DFT results

| compound | symmetry | system | functional | bulk modulus K [GPa] | expt. |
|---|---|---|---|---|---|
| SrSiOSe2 | P212121, no. 19 | - | r2SCAN | 27 | - |
| Hf5ZrC2 | C2, no. 5 | - | SevenNet-0 (machine-learned potential) | 79 | - |
| BaHOI | P63mc, no. 186 | - | r2SCAN | 27 | - |
| CoNi2Si3 | P4/mmm, no. 123 | - | r2SCAN | 218 | - |
| CrOs3 | Pmmn, no. 59 | - | MACE-MPA-0 (machine-learned potential) | 360 | - |
| YI3O9 | P21/c, no. 14 | - | r2SCAN | 28 | - |
| Sr2Ag2SeTeF2 | Cmm2 | - | PBEsol | 56 | - |
| CuMoO4 | C2/c | - | PET-OMat-S (machine-learned potential) | 67 | CuMoO4 (α, P-1): bulk modulus = 67 GPa (second-order Birch-Murnaghan fit, B' fixed at 4, high-pressure powder XRD) |
| Pd5Si2 | C2/c, no. 15 | - | MACE-MPA-0 (machine-learned potential) | 141 | - |
| Mg4Pd3In | P4/mmm, no. 123 | - | PET-MAD-S 1.6 (machine-learned potential) | 79 | - |
| TiCoGe | P63mc, no. 186 | - | PBEsol | 167 | - |
| B2 MgLa | Pm-3m | - | r2SCAN | 34 | - |
| Sc5Au3 | P4/mmm, no. 123 | - | MACE-MPA-0 (machine-learned potential) | 56 | - |
| Be2Ge | Fm-3m, no. 225 | - | PBEsol | 97 | - |
| TiMn4Mo5 | P4/mmm, no. 123 | - | PET-OMat-S (machine-learned potential) | 189 | - |
| Mg5VO6 | C2/m, no. 12 | - | r2SCAN | 175 | - |
| TaMoC2 | P-6m2, no. 187 | - | MACE-MPA-0 (machine-learned potential) | 361 | - |
| CdPbP2 | P-4m2, no. 115 | - | PBEsol | 57 | - |
| Ni6ZnPb | P-6m2, no. 187 | - | MACE-MPA-0 (machine-learned potential) | 149 | - |
| SC16 AlAs | - | - | r2SCAN | 74 | AlAs (zincblende, F-43m): bulk modulus = 77.9 GPa |
| BaLi4As2 | R-3m, no. 166 | - | PET-OMat-S (machine-learned potential) | 34 | - |
| Fe3Ni2 | R-3m | - | EAM (force field) | 130 | Fe0.60Ni0.40 (alloy, Fm-3m): bulk modulus = 129 GPa (paramagnetic-state modulus) |
| ScPt2Cd | P4/mmm, no. 123 | in the ScPt2Zn lattice | MACE-MPA-0 (machine-learned potential) | 231 | - |
| Li | I4/mmm, no. 139 | - | r2SCAN | 13 | Li (Im-3m): bulk modulus = 12 GPa (298 K) |